## YNb₂Si₂ (space group I4/mmm)
r2SCAN meta-GGA results
D_calc: 5.83 g cm⁻³
energy relative to the most stable decomposition products: 40 meV per atom
cohesive energy per atom: 6.00 eV/atom
total DOS at the Fermi energy: 0.33 per eV per atom

## KVF3 (space group I4/mcm)
r2SCAN+rVV10 results
max. atomic moment: 2.23 Bohr magnetons
net magnetization: 0.00 T
energy of the lowest non-ferromagnetic order relative to the ferromagnetic state: -43 meV per magnetic atom

## Nb₃W₃Re₂C₂ (space group P4mm), no spin
r2SCAN meta-GGA results
calculated electronic band gap: 0.00 eV

## NaVWO₆ (space group P-1)
r2SCAN meta-GGA results
calculated electronic band gap: 3.29 eV

## Dy2SeS2 (space group Immm)
r2SCAN+rVV10 results
ΔHf: -2.34 eV/atom

## SrLuMgInSe₅ (space group Cmc2₁)
HSE06 hybrid DFT results
calculated electronic band gap: 1.96 eV

## Ir₄Sn₇Sb₆ (space group R-3)
DFT (PBE) results
V/N: 25.1 Å³ per atom

## La₂Au₂InBi (space group I-42d)
DFT (PBE) results
calculated electronic band gap: 0.00 eV

## RbSbS3 (space group P21)
HSEsol results
magnetic moment: 0.00 μB/atom

## Hg₂CdIn (space group C222)
r2SCAN meta-GGA results
magnetic moment: 0.00 μB/atom

## Rb4K2Xe3Te3 (space group I4/mmm)
r2SCAN meta-GGA results
magnetic moment: 0.00 μB/atom

## CsAlO₂ (space group Fd-3m)
r2SCAN meta-GGA results
D_calc: 4.75 g cm⁻³
energy relative to the most stable decomposition products: -175 meV per atom